First-principles data

Ba2MgSn2 in C2/m
functional: PBEsol
mean distance from Mg to its 10 nearest neighbours: 3.446 Å

Li4MgCdCo2N4 in Pm
functional: r2SCAN
remark: not the ground state
mean distance from Mg to its 10 nearest neighbours: 2.395 Å
mean distance from Cd to its 10 nearest neighbours: 2.459 Å